Simulation summary

PuIn2Bi [P4/mmm] by r2SCAN -> largest site-resolved magnetic moment 5.37 μB, J_s 0.00 T, absolute value of the spin polarization at E_F 0.00 %, energy advantage of parallel spin alignment over the best alternative arrangement -96 meV per magnetic atom